compound, space group, case, functional, magnetization M [μB per atom]
Sr2VNbO6, C2/m, ferromagnetic (001) planes stacked antiferromagnetically, GGA-PBEsol, 0.0